Simulation summary

When the (33-1) Cd2MgTe3 surface (Cc) is calculated with r2SCAN+rVV10, the surface formation energy is 0.41 J m⁻². When AuCd2Cs (R3m) is calculated with vdW-DF3-opt2, the mean atomic volume is 33.4 A^3/atom.